low-density amorphous InGaZnO4 (5.53 g/cm³), O atom (bonded to 2 Ga and 2 Zn at 1.87 to 2.20 Å), pristine structure from quench run 2; LAK on r2SCAN geometries (remark: such values missed their lab check; a learned potential made the glass; the sign means little, as η is near 1); NQCC C_Q for ¹⁷O 2.64 MHz